Compound, Case, Theory, Remark, Result
the aqueous cleavage of the P-O bond of PO(OH)2-OPO(OH)2 (a cluster model of phosphosilicate glass) by HF, "3 further explicit waters, etchant at 1 mol/L, associative path", ωB97M-V/SMD//B3LYP-D4, this method missed its lab check; the change with temperature is unreliable, "Gibbs free energy of activation ΔG‡ at 80 °C for the greatest climb from the reactants or any previously reached minimum 80.3 kJ mol⁻¹; log₁₀(k_TST/s⁻¹) per bond (80 °C, [etchant] = 1 M) 1.0"
the aqueous oxidation of the Ge-H bond of GeH(GeH3)F-H (a cluster model of germanium) by HO2⁻, "3 further explicit waters, etchant at 1 mol/L, multistep oxidation", ωB97M-V/SMD//B3LYP-D4, "this method missed its lab check; the change with temperature is unreliable; probably too high, as this functional overestimates saddles with a long O-O bond; ωB97M-V's barriers for Ge and SiGe are far above those from measured etch rates", "Gibbs free energy of activation ΔG‡ at 80 °C for the greatest climb from the reactants or any previously reached minimum 122.2 kJ mol⁻¹; log₁₀(k_TST/s⁻¹) per bond (80 °C, [etchant] = 1 M) -5.2"
the aqueous cleavage of the Al-O bond of Al(OH)2(H2O)-OSi(OH)3 (a cluster model of a silicate of Al) by oxalic acid, "3 further explicit waters, etchant at 1 mol/L, a path on which the metal first binds the new group", ωB97M-V/SMD//B3LYP-D4, "this method missed its lab check; the change with temperature is unreliable; the metal has fewer neighbors than in many solids, so may react far more easily than its film; the metal may hold too few waters; ωB97M-V's barriers on metals are below measured ones; forms with a further bridge, which can be much lower, were left out", "Gibbs free energy of activation ΔG‡ at 80 °C for the greatest climb from the reactants or any previously reached minimum 57.2 kJ mol⁻¹; log₁₀(k_TST/s⁻¹) per bond (80 °C, [etchant] = 1 M) 4.4"
breaking of the silicon–silicon bond in SiH2(OH)-Si(GeH3)3 (a molecular model of SiGe) by the F⁻ ion in water, "3 further explicit waters, etchant at 1 mol/L, associative path", ωB97M-V/SMD//B3LYP-D4, this method missed its lab check; the change with temperature is unreliable, "Gibbs free energy of activation ΔG‡ at 80 °C for the greatest climb from the reactants or any previously reached minimum 50.2 kJ mol⁻¹; log₁₀(k_TST/s⁻¹) per bond (80 °C, [etchant] = 1 M) 5.4"
hydrolytic Si–Si cleavage by solvent water at a SiH(OH)-Si edge position of the H-passivated Si10 cage mimicking Si(100), "3 further explicit waters, in pure water, direct path with no adduct", ωB97M-V/SMD//B3LYP-D4, this method missed its lab check; the change with temperature is unreliable, Gibbs free energy of activation ΔG‡ at 80 °C for the greatest climb from the reactants or any previously reached minimum 88.7 kJ mol⁻¹; per-bond log10 TST rate (rate in s⁻¹) in water alone at T = 80 °C -0.3; Gibbs free energy of activation ΔG‡ at 160 °C for the greatest climb from the reactants or any previously reached minimum 103.2 kJ mol⁻¹; per-bond log10 TST rate (rate in s⁻¹) in water alone at T = 160 °C 0.5
acid hydrolysis of the Si–O bond in Si(OH)3-OGa(OH)2(H2O) (gallium silicate cluster model) with H3O⁺ in aqueous solution, "3 further explicit waters, etchant at 1 mol/L, associative path", ωB97M-V/SMD//B3LYP-D4, "this method missed its lab check; the change with temperature is unreliable; the metal has fewer neighbors than in many solids, so may react far more easily than its film; the metal may hold too few waters; forms with a further bridge, which can be much lower, were left out", "Gibbs free energy of activation ΔG‡ at 80 °C for the greatest climb from the reactants or any previously reached minimum 63.1 kJ mol⁻¹; log₁₀(k_TST/s⁻¹) per bond (80 °C, [etchant] = 1 M) 3.5; Gibbs free energy of activation ΔG‡ at 160 °C for the greatest climb from the reactants or any previously reached minimum 82.4 kJ mol⁻¹; log₁₀(k_TST/s⁻¹) per bond (160 °C, [etchant] = 1 M) 3.0"
the aqueous cleavage of the Si-O bond of Si(OH)3-OSiH3 (a cluster model of SiO2) by F⁻ with NH4⁺, "3 further explicit waters, etchant at 1 mol/L, its parts already together, associative path", ωB97M-V/SMD//B3LYP-D4, this method missed its lab check; the change with temperature is unreliable, Gibbs free energy of activation ΔG‡ at 80 °C for the greatest climb from the reactants or any previously reached minimum 71.3 kJ mol⁻¹; lg(k/s⁻¹) per bond from Eyring theory at 80 °C and c(preassociated etchant) = 1 mol/L 2.3
the aqueous oxidation of the Ge-Si bond of Ge(SiH3)(OH)2-SiH3 (a cluster model of SiGe) by H2O2, "1 further explicit water, etchant at 1 mol/L, multistep oxidation", ωB97M-V/SMD//B3LYP-D4, this method missed its lab check; the change with temperature is unreliable; ωB97M-V's barriers for Ge and SiGe are far above those from measured etch rates, "Gibbs free energy of activation ΔG‡ at 80 °C for the greatest climb from the reactants or any previously reached minimum 109.5 kJ mol⁻¹; log₁₀(k_TST/s⁻¹) per bond (80 °C, [etchant] = 1 M) -3.3"
HF2⁻-induced aluminum–nitrogen bond scission in [Al(OH)3–NH2]⁻(aq) (a molecular model of AlN under basic conditions), "3 further explicit waters, etchant at 1 mol/L, a path on which the metal first binds the new group", ωB97M-V/SMD//B3LYP-D4, "this method missed its lab check; the change with temperature is unreliable; continuum solvation is poor at so high a charge; the metal has fewer neighbors than in many solids, so may react far more easily than its film; the metal may hold too few waters; ωB97M-V's barriers on metals are below measured ones", "Gibbs free energy of activation ΔG‡ at 80 °C for the greatest climb from the reactants or any previously reached minimum 13.1 kJ mol⁻¹; log₁₀(k_TST/s⁻¹) per bond (80 °C, [etchant] = 1 M) 10.9"
the aqueous cleavage of the Si-O bond of SiF3-OSi(OH)3 (a cluster model of SiO2) by H2SO4, "3 further explicit waters, etchant at 1 mol/L, its parts already together, associative path", ωB97M-V/SMD//B3LYP-D4, this method missed its lab check; the change with temperature is unreliable, Gibbs free energy of activation ΔG‡ at 80 °C for the greatest climb from the reactants or any previously reached minimum 70.8 kJ mol⁻¹; lg(k/s⁻¹) per bond from Eyring theory at 80 °C and c(preassociated etchant) = 1 mol/L 2.4; Gibbs free energy of activation ΔG‡ at 160 °C for the greatest climb from the reactants or any previously reached minimum 88.8 kJ mol⁻¹; lg(k/s⁻¹) per bond from Eyring theory at 160 °C and c(preassociated etchant) = 1 mol/L 2.2
cleavage of the Si–O bond by aqueous F⁻ in the Si(OH)3-OSi(OH)3 cluster model of SiO2, "3 further explicit waters, etchant at 1 mol/L, associative path", ωB97M-V/SMD//B3LYP-D4, this method missed its lab check; the change with temperature is unreliable, "Gibbs free energy of activation ΔG‡ at 80 °C for the greatest climb from the reactants or any previously reached minimum 63.3 kJ mol⁻¹; log₁₀(k_TST/s⁻¹) per bond (80 °C, [etchant] = 1 M) 3.5"
aqueous-phase reaction of OH⁻ and N(CH3)4⁺ with the silicon cluster model Si(SiH3)2(OH)-SiH3 that breaks the Si–Si bond, "3 further explicit waters, etchant at 1 mol/L, its parts already together, associative path", ωB97M-V/SMD//B3LYP-D4, this method missed its lab check; the change with temperature is unreliable, Gibbs free energy of activation ΔG‡ at 80 °C for the greatest climb from the reactants or any previously reached minimum 52.0 kJ mol⁻¹; lg(k/s⁻¹) per bond from Eyring theory at 80 °C and c(preassociated etchant) = 1 mol/L 5.2